DFT results

At the DFT-r2SCAN level, SnReTeS₂Se (space group Cm) shows a shortest S–neighbor distance in the first coordination shell of 2.335 angstrom and a longest S–neighbour distance in the first coordination sphere of 2.570 angstrom.
According to r2SCAN+D3(BJ), As₂SSe₂ (space group C2/m) has a shortest S–neighbor distance in the first coordination shell of 2.304 angstrom and a longest S–neighbour distance in the first coordination sphere of 2.553 angstrom.
According to HSE06+D3, S (space group P2₁/c) has a shortest S–neighbor distance in the first coordination shell of 2.031 angstrom and a longest S–neighbour distance in the first coordination sphere of 2.051 angstrom.
According to DFT-r2SCAN, YBi₂S₄Cl (space group C2/m) has a shortest S–neighbor distance in the first coordination shell of 2.679 angstrom and a longest S–neighbour distance in the first coordination sphere of 2.736 angstrom.
According to DFT-HSE06, Sr₆TeS₄Se (space group C2/m) has a shortest S–neighbor distance in the first coordination shell of 2.974 angstrom and a longest S–neighbour distance in the first coordination sphere of 3.134 angstrom.
At the DFT-r2SCAN level, Pt₂TaS₄Te₂ (space group C2/m) shows a shortest S–neighbor distance in the first coordination shell of 2.389 angstrom and a longest S–neighbour distance in the first coordination sphere of 2.440 angstrom.
According to DFT-HSE06, Al₈C₂S₇O (space group Cm) has a shortest S–neighbor distance in the first coordination shell of 2.221 angstrom and a longest S–neighbour distance in the first coordination sphere of 2.402 angstrom.
According to DFT-HSE06, LiSeAsS (space group Cm) has a shortest S–neighbor distance in the first coordination shell of 2.176 angstrom and a longest S–neighbour distance in the first coordination sphere of 2.176 angstrom.
According to DFT-r2SCAN, Pb₇STe₆ (space group C2/m) has a shortest S–neighbor distance in the first coordination shell of 3.061 angstrom and a longest S–neighbour distance in the first coordination sphere of 3.074 angstrom.
At the DFT-r2SCAN level, V₅S₈ (space group C2/m) shows a shortest S–neighbor distance in the first coordination shell of 2.289 angstrom and a longest S–neighbour distance in the first coordination sphere of 2.491 angstrom.
At the HSE06+D3 level, Ga₂SeS (space group Cm) shows a shortest S–neighbor distance in the first coordination shell of 2.353 angstrom and a longest S–neighbour distance in the first coordination sphere of 2.371 angstrom.
According to r2SCAN+rVV10, OsS₂Br₁₂ (space group C2/m) has a shortest S–neighbor distance in the first coordination shell of 2.200 angstrom and a longest S–neighbour distance in the first coordination sphere of 2.279 angstrom.
At the DFT-r2SCAN level, α-AgSbS₂ (space group C2/c) shows a shortest S–neighbor distance in the first coordination shell of 2.389 angstrom and a longest S–neighbour distance in the first coordination sphere of 2.633 angstrom.
At the DFT-HSE06 level, HgCu₂SiSeS₂Te (space group Cm) shows a shortest S–neighbor distance in the first coordination shell of 2.147 angstrom and a longest S–neighbour distance in the first coordination sphere of 2.343 angstrom.
According to DFT-r2SCAN, Y₃MgLi₂S₆ (space group C2/m) has a shortest S–neighbor distance in the first coordination shell of 2.645 angstrom and a longest S–neighbour distance in the first coordination sphere of 2.771 angstrom.
According to r2SCAN+D3(BJ), ZrTeS₂ (space group Pm) has a shortest S–neighbor distance in the first coordination shell of 2.061 angstrom and a longest S–neighbour distance in the first coordination sphere of 3.115 angstrom.
At the r2SCAN+D3(BJ) level, VSCl (space group C2/m) shows a shortest S–neighbor distance in the first coordination shell of 2.271 angstrom and a longest S–neighbour distance in the first coordination sphere of 2.275 angstrom.
At the DFT-r2SCAN level, AlBi₂S₄I (space group C2/m) shows a shortest S–neighbor distance in the first coordination shell of 2.359 angstrom and a longest S–neighbour distance in the first coordination sphere of 2.673 angstrom.
At the DFT-HSE06 level, HgZnMg₂SSe₃ (space group Pm) shows a shortest S–neighbor distance in the first coordination shell of 2.449 angstrom and a longest S–neighbour distance in the first coordination sphere of 2.582 angstrom.
According to HSE06+D3, SiSSe (space group P2₁/c) has a shortest S–neighbor distance in the first coordination shell of 2.130 angstrom and a longest S–neighbour distance in the first coordination sphere of 2.133 angstrom.